Computed values

According to ωB97M-V//PBE0-D3(BJ), the gas-phase reaction Al(iPr-amd)(CH3)2 → Al(iPr-amd)(CH3) + CH3 (iPr-amd: N,N'-diisopropylacetamidinate) (remark: not checked against measurements) has an enthalpy change for the reaction at 298 K of 373.8 kJ/mol.
According to ωB97M-V//PBE0-D3(BJ), the gas-phase reaction HfCp2Cl2 + NH3 → HfCpCl2(NH2) + CpH (remark: not checked against measurements) has a ΔH(298 K) of reaction of 69.5 kJ/mol, a Gibbs free energy of reaction at 298 K and 1 bar of 57 kJ/mol, a Gibbs free energy of reaction at 500 K and 1 bar of 48 kJ/mol and a Gibbs free energy of reaction at 700 K and 1 bar of 39 kJ/mol.
At the rev-vdW-DF2//PBE0-D3(BJ) level, the gas-phase reaction Al(CH3CH(CH2)CH3)2(CH3) → Al(CH3CH(CH2)CH3)(CH3) + CH3CH(CH2)CH3 (remark: not checked against measurements) shows an enthalpy change for the reaction at 298 K of 305.9 kJ/mol.
At the ωB97M(2)//PBE0-D3(BJ) level, the gas-phase reaction Nb(CH3O)5 → Nb(CH3O)4 + CH3O (remark: not checked against measurements) shows an enthalpy change for the reaction at 298 K of 385.5 kJ/mol.
At the r2SCAN-D4//ωB97X-D3(BJ) level, the gas-phase reaction Al(CH3)3 + cyclo[CH2SiH2CH2SiH2] → Al(CH2SiH2CH2SiH2CH3)(CH3)2 (second reactant: a molecular model of a carbosilane ring of two Si; surface modeled: a low-k organosilicate) (remark: not checked against measurements; the new group bends back onto the metal, which a surface may not allow) shows a molar reaction enthalpy ΔrH at T = 298 K of -119.1 kJ/mol.
According to PBE0-D3(BJ), the gas-phase reaction BMe2(NHEt) → BMe2(NH2) + C2H4 (remark: not checked against measurements) has a ΔH(298 K) of reaction of 83.6 kJ/mol and a ΔrS(298 K, 1 bar) of 145 J/(mol K).
At the r2SCAN-D4//PBE0-D3(BJ) level, the gas-phase reaction Mg(OEt)2 + H2O → Mg(OH)(OEt) + EtOH (remark: not checked against measurements) shows a ΔH(298 K) of reaction of 1.2 kJ/mol.
At the PW6B95-D3(BJ)//ωB97X-D3(BJ) level, the gas-phase addition of HCHO to WO2Cl2 to form W(HCOO)(OH)Cl2 (remark: not checked against measurements; strong spin-orbit coupling is left out) shows a molar reaction enthalpy ΔrH at T = 298 K of 37.3 kJ/mol.
According to ωB97M(2)//PBE0-D3(BJ), the gas-phase reaction Bi(NMe2)3 + NH3 → Bi(NH2)(NMe2)2 + HNMe2 (remark: not checked against measurements) has a ΔH(298 K) of reaction of 5.6 kJ/mol.
According to r2SCAN-D4//ωB97X-D3(BJ), the gas-phase reaction HfI4 + Si(O)(OSiH3)2 → Hf(OSiI(OSiH3)2)I3 (second reactant: a molecular model of a silanone, which is an Si=O; surface modeled: silica) (remark: not checked against measurements) has a molar reaction enthalpy ΔrH at T = 298 K of -287.0 kJ/mol.
According to ωB97M(2)//PBE0-D3(BJ), the gas-phase reaction CH3CH(CH3)CH3 → CH3CHCH3 + CH3 has an enthalpy change for the reaction at 298 K of 374.7 kJ/mol.
According to CCSD(T)//ωB97X-D3(BJ), the gas-phase reaction SiCl3(CH2CH2CH3) + Si(OH)(OSiH3)3 → SiCl2(OH)(CH2CH2CH3) + SiCl(OSiH3)3 (second reactant: a molecular model of a lone silanol; surface modeled: silica) (remark: not checked against measurements) has a molar reaction enthalpy ΔrH at T = 298 K of -2.4 kJ/mol.
According to CCSD(T)//ωB97X-D3(BJ), the gas-phase abstraction MoF6 + SiH3 → MoF5 + SiH3F (remark: the same calculation in ωB97M-V missed its lab check on transition metals' reaction enthalpies) has a molar reaction enthalpy ΔrH at T = 298 K of -274.7 kJ/mol.
According to PW6B95-D3(BJ)//ωB97X-D3(BJ), the protolytic elimination of C2H6 from Zn(C2H5)2 + CH3OH to form Zn(C2H5)(CH3O) in the gas phase has a molar reaction enthalpy ΔrH at T = 298 K of -74.0 kJ/mol.
At the ωB97M(2)//PBE0-D3(BJ) level, the gas-phase reaction Si3H8 + NH3 → SiH2(SiH3)(NH2) + SiH4 (remark: not checked against measurements) shows a ΔH(298 K) of reaction of -38.5 kJ/mol.
According to r2SCAN+rVV10//PBE0-D3(BJ), the gas-phase reaction NHNH → H2 + N2 (remark: not checked against measurements) has an enthalpy change for the reaction at 298 K of -180.3 kJ/mol.